Simulation summary

compound, case, functional, remark, result
clean Mo(110) surface, "reaction [C5H14NSi]* + Mo(NMe2)4 → NMe2* + [C5H14NSi]Mo(NMe2)3* (Mo(NMe2)4 = tetrakis(dimethylamido)molybdenum) at a full inhibitor layer of (dimethylamino)trimethylsilane (bound by SiMe3(NMe2) → SiC5H14N* + ½ H2; 2.0 per nm²), 1.54 nm² cell", r2SCAN+rVV10, an unconfirmed saddle, shortest reacting Mo–N distance at the TS (of 3) 2.35 Å; longest of 3 reacting Mo–N distances in the TS geometry 2.82 Å
bare TiN(100), "reaction Mo(NtBu)2(NMe2)2 → Mo(NtBu)2(NMe2)* + NMe2* (Mo(NtBu)2(NMe2)2 = bis(tert-butylimido)bis(dimethylamido)molybdenum) at a full inhibitor layer of bis(dimethylamino)dimethylsilane (bound by SiMe2(NMe2)2 → SiC4H12N* + C2H6N*; 1.1 per nm²), less one molecule per cell,, 1.78 nm² cell", r2SCAN+rVV10, an unconfirmed saddle, transition-state Mo–N distance (reacting atoms) 2.56 Å; transition-state N–Ti distance (reacting atoms) 2.28 Å
a-Si3N4 surface bearing 4.3 NH2 groups and 4.3 NH groups per nm², "reaction Mo(CO)6 → Mo(CO)5* + CO at a full inhibitor layer of pivalic acid (bound by tBuCOOH + NH2* → C5H9O2* + NH3; 3.4 per nm²), less one molecule per cell,, 1.16 nm² cell", r2SCAN+rVV10, one patch of a glass that a learned potential made; the slab has a lower form, transition-state Mo–N distance (reacting atoms) 3.97 Å; transition-state Mo–C distance (reacting atoms) 3.93 Å